We ran r²SCAN ΔSCF on r²SCAN+rVV10 geometries on a C atom (in C2H4; bonded to 2 H and C, and to Si of the surface; one of 2 alike) of reacted C2H4 (inserted into a surface Si-Si bond) on (2×1)-reconstructed Si(100) surface with each dimer atom capped by one F (coverage 0.85 per nm²) (remark: not checked against measurements; other products may be lower) and found that its C 1s core-level shift with respect to C bound to 2 H and another C in gaseous C2H4 is -0.41 eV, its initial-state contribution to the C 1s core-level shift relative to C bonded to 2 H and C in gas-phase C2H4 is 1.91 eV and its C 1s final-state shift vs. C with 2 H and one C as nearest neighbors in C2H4 vapor is -2.32 eV. When the reaction La(acnac)2* + Hacnac(g) → La(acnac)3* + H* (on O) (acnac = 4-iminopent-2-en-2-olate) at a top La atom (originally bonded to 6 O) on clean (0001) face of hexagonal-phase La2O3 (1.20 nm² cell) is calculated with RPBE//r²SCAN+rVV10 (remark: not checked against measurements; a state may be metastable; crowded by its periodic images), the ΔE_uptake of the ligand is 0.35 eV. We ran TASK on near-interface N_O in an a-Al2O3/a-InGaZnO4 stack (0.2 Å into the amorphous InGaZnO4 from interface 1) (remark: one site in one model; shallow levels aren't counted; includes a wider rearrangement of the stack; its depth differs with its charge) and found that its energetically favored charge state with the Fermi level at the top of the valence band of amorphous InGaZnO4 is 5 e. We ran rev-vdW-DF2 on N/Ru(10-11) (the most weakly bound atom of an adsorbed layer of 4.5 N atoms/nm² (3 per cell), with the others left on the surface, most stable site) and found that its largest shift in a host atom's position caused by all nitrogen atoms in the cell is 0.18 Å and its substrate deformation energy per supercell caused by all its N atoms is 0.52 eV. We ran r²SCAN on a Ni atom occupying a Sn lattice site in rutile SnO2 (net spin 3 μB at charge -1 and 2 μB at charge -2) (remark: the spin is unsure; such energies were too low in their lab check) and found that its vertical optical transition energy for electron ionization at q = -2 is 0.86 eV and its vertical emission energy for radiative hole capture at charge state -2 is 0.92 eV. We ran r²SCAN on an O atom (bonded to 4 In; 3.25 Å from the defect) at interstitial H (charge -1; as H on metal; nearest metals In at 1.8 Å, In at 2.0 Å, Zn at 2.9 Å, Zn at 3.1 Å and In at 3.4 Å) in amorphous In-Zn oxide (In:Zn = 2:1) (remark: such values missed their lab check; a learned potential made the glass; usually not the lowest form at this charge; the sign means little, as η is near 1) and found that its ¹⁷O QCC (C_Q) is -2.29 MHz and its asymmetry ηQ of the quadrupole coupling tensor is 0.96. When substitutional Y on the Mo site at the 1/2⟨111⟩ 71° mixed dislocation in Mo (No. 229) (Burgers vector 1/2⟨111⟩, line along ⟨111⟩, glide plane (110), one defect per 8.1 Å of line) is calculated with r²SCAN on PBEsol geometries (remark: this method missed its lab check in other metals; a better site may be missing), the dislocation binding energy Eb (Eb > 0 means attraction) is 1.61 eV. We ran r²SCAN+rVV10 on Br/4H-SiC(11-20) at 1.9 Br per nm², starting from the bare surface (1.07 nm² cell) and found that its ⟨q_Bader⟩, added Br, CN_C = 1 is -0.11 e and its d_Br-C (avg.), added Br bound to 1 C is 1.978 Å. When the gas-phase ligand exchange Rh(C2H4)2(acac) + AlCl3 → Rh(C2H4)2Cl + Al(acac)Cl2 (acac: acetylacetonate) is calculated with transition-state theory with Eckart tunneling on ωB97M-V//ωB97X-D3(BJ) (remark: not checked against measurements; overstated, as the saddle lies below the reactants; another path may be far faster), the log10(k∞/cm³ molecule⁻¹ s⁻¹) at 100 °C is -10.6, the log10(k∞/cm³ molecule⁻¹ s⁻¹) at 200 °C is -11.6, the log10(k∞/cm³ molecule⁻¹ s⁻¹) at 300 °C is -12.2 and the log10(k∞/cm³ molecule⁻¹ s⁻¹) at 400 °C is -12.6. We ran rev-vdW-DF2 on the reaction H2O* → OH* + H* on Si-terminated IrSi(011) (axes b < a < c) precovered with 5.1 OH per nm² (1.57 nm² cell) and found that its dTS(O-H), breaking bond is 1.60 Å, its absolute value of the transition-state imaginary frequency, frozen slab is 434 cm^-1, its net Bader charge of the adsorbate at the transition state is -0.32 e and its zero-point energy correction to the forward activation energy is -0.18 eV. When the etch step (*NH)SiF(CH3)2 + HF(g) + NH3(g) → *NH2 + NH3(g) + SiF2(CH3)2(g) (HF breaking the last Si-N back bond, with NH3 as the proton's relay) on SiO2(101) surface in the α-cristobalite phase with a silanol number of 4.9 OH/nm² (single silanols) (1.63 nm² cell) is calculated with r²SCAN+rVV10, the pre-reaction highest occupied energy level of the slab with respect to vacuum is -7.14 eV, the lowest unoccupied level of the slab relative to the vacuum level before reaction is -1.13 eV, the highest occupied energy level of the slab relative to vacuum after the reaction step and removal of any gaseous product is -7.46 eV and the slab LUMO energy vs. vacuum after reaction, with any gas-phase product removed is -1.41 eV. We ran CCSD(T)//ωB97X-D3(BJ) on the allyl-cation-forming dissociative ionization of gas-phase Ge(allyl)Cl3, e⁻ + Ge(allyl)Cl3 → GeCl3 + [C3H5]⁺ + 2 e⁻ (remark: not checked against measurements) and found that its 0 K thermochemical limit for the reaction is 10.90 eV. When a surface O atom (bonded to 3 Hf, and to Ru of the adsorbate; 1.4 Å below the adsorbate-free surface's top heavy atom) beside intact adsorbed RuO4 on hydroxylated monoclinic (-111) HfO2 with surface densities of 2.3 × 10¹⁴ cm⁻² terminal OH, 2.3 × 10¹⁴ cm⁻² bridging OH and 2.3 × 10¹⁴ cm⁻² H2O (coverage 0.76 per nm²) is calculated with PBEsol ΔSCF on r²SCAN+rVV10 geometries (remark: its lab check passed, but had no case like this; a bond of the surface opens), the O 1s core-level binding energy (CLBE, from the surface's pre-adsorption vacuum level, aligned to one measured peak) is 535.23 eV and the EB(O 1s) − EB(substrate O 1s) is 0.34 eV. When a single copper adatom on Al(111) whose surface layer is a quarter Si is calculated with transition-state theory on PBEsol with r²SCAN+rVV10's prefactor (remark: not checked against measurements; the adatom is metastable, as it's lower once it enters or rearranges the surface; it's partly embedded in the top layer; the added element's arrangement is assumed; the prefactor is assumed, and may be tenfold off; only a scale, as the barrier is under 3 kT), the adatom-surface atom exchange rate per path at 250 °C is 3.4e+11 s⁻¹ and the adatom-surface atom exchange rate per path at 400 °C is 5.9e+11 s⁻¹. We ran r²SCAN + a Boltzmann size-effect model on Ni3 Sn4 (No. 12) ((001) top surface, current along [010], single crystal with fully diffuse surfaces) (remark: not checked against measurements; its bulk resistivity comes from a calculation that missed its lab check) and found that its resistivity of a 5 nm wide square wire at 295 K is 27.6 μΩ cm, its resistivity of a 10 nm wide square wire at 295 K is 18.2 μΩ cm and its resistivity of a 20 nm wide square wire at 295 K is 13.5 μΩ cm. When an In atom (neighbours O at 2.10, 2.16, 2.17 and 2.36 Å; H at 1.85 Å; nearest metal Zn at 2.96 Å; 1.85 Å from the defect) at an O vacancy with one H 3.6 Å away (charge -1; as H on metal; the missing O was bonded to 3 In and 1 Zn; the metals nearest to the vacant site are In at 1.7 Å, In at 2.0 Å, In at 2.3 Å, In at 3.5 Å and In at 3.9 Å) in non-crystalline In–Ga–Zn oxide with [In]:[Ga]:[Zn] = 10:1:1 is calculated with LAK on r²SCAN geometries (remark: such values missed their lab check, which had only other elements; a learned potential made the glass; it may ionize in a larger cell; metals trap two of the electrons, and in HSE06 such forms are almost never as stable as charge +1), the ¹¹⁵In quadrupole coupling C_Q (eQV_zz/h) is -136 MHz and the asymmetry ηQ of the quadrupole coupling tensor is 0.65. When a Hf atom (bonded to 4 N, and to O of the surface) of intact adsorbed Hf(NMe2)4 on AlN(10-10) with 1 ML of OH on Al and 1 ML of H on N (1 ML = one per top-layer atom of that element) (coverage 1.08 per nm²) is calculated with r²SCAN+rVV10 (remark: the surface is metastable, as it has a lower form; at best metastable, as a reacted form is lower), the shortest Hf–N bond is 2.04 Å, the distance from Hf to its farthest bonded N neighbor is 2.11 Å, the adsorbate–surface Hf–O bond length is 2.40 Å and the Δz above the uppermost heavy atom of the adsorbate-free surface is 2.4 Å. When aqueous Si-O scission with H2PO4⁻ as the etching species (Si(OSiH3)3-OSiH3 cluster for SiO2) (3 further explicit waters, etchant at 1 mol/L, associative path) is calculated with LC-ωPBE-D3(BJ)/SMD//B3LYP-D4 (remark: this method missed its lab check), the Δ‡G at 25 °C (greatest increase from the reactants or any preceding local minimum) is 52.2 kJ mol⁻¹ and the base-10 logarithm of the per-bond Eyring rate in s⁻¹ at 25 °C and an etchant concentration of 1 mol L⁻¹ is 3.7. We ran r²SCAN+rVV10 on a surface Ti atom (bonded to 8 Si, and to C of the adsorbate; 0.1 Å below the adsorbate-free surface's top heavy atom) beside intact adsorbed CH2 on clean C54-TiSi2(001) (coverage 0.64 per nm²) (remark: the thin slab distorts; the surface is metastable, as it has a lower form) and found that its shortest Ti–Si bond is 2.52 Å, its distance from Ti to its farthest bonded Si neighbor is 2.99 Å and its bond length between surface Ti and adsorbate C is 2.55 Å. When a Zn atom (bonded to 5 O; 3.13 Å from the defect) at interstitial H (charge -1; as H on metal; nearest metals In at 1.8 Å, Zn at 2.1 Å, Ga at 2.7 Å, Zn at 3.1 Å and Ga at 3.5 Å) in amorphous In-Ga-Zn oxide (In:Ga:Zn = 3:2:1) is calculated with HSE06 on r²SCAN geometries (remark: such values missed their lab check; a learned potential made the glass; usually not the lowest form at this charge), the ⁶⁷Zn quadrupole coupling C_Q (eQV_zz/h) is 16.9 MHz. When an O atom (bonded to 1 In and 2 Ga at 1.85 to 2.13 Å) (the 2nd highest in coupling of 3 such) in amorphous In-Ga mixed oxide with a molar In-to-Ga ratio of 1:2 (defect-free, quenched sample 8) is calculated with r²SCAN (remark: such values missed their lab check; a learned potential made the glass), the ¹⁷O QCC (C_Q) is 5.95 MHz and the asymmetry ηQ of the quadrupole coupling tensor is 0.38. When a Sb atom occupying a Mg lattice site in ordered Mg0.75Cd0.25Te (No. 215) (an ordered alloy) is calculated with DD-RSH-CAM, the distance between Sb and its nearest neighbor Te in the +3 charge state is 2.76 Å, the Sb off-site displacement, q = +3 is 0.01 Å, the distance between Sb and its nearest neighbor Te in the +2 charge state is 2.85 Å, the Sb off-site displacement, q = +2 is 0.01 Å, the distance between Sb and its nearest neighbor Te in the 0 charge state is 2.93 Å and the Sb off-site displacement, q = 0 is 0.84 Å. When O at an interstitial site in amorphous In-Zn oxide (In:Zn = 1:3 at. ratio) (mean over sites) is calculated with HISS (remark: a learned potential made the glass; not checked against measurements; it may sooner change its charge at most sites; a lower hop is often missed), the lowest single-hop barrier (charge 0, the O-O bond passes to another pair of O) is 1.81 eV. We ran r²SCAN on a F atom occupying an O lattice site neighboring an Al atom occupying a Sc lattice site in bixbyite Sc2O3 (charge 0, C1 symmetry) and found that its interatomic distance d_Al–O from the defect Al, averaged over 2 adjacent O atoms is 1.909 Å, its d(F–Al) at the defect is 1.983 Å and its net μ_spin is 1 μB.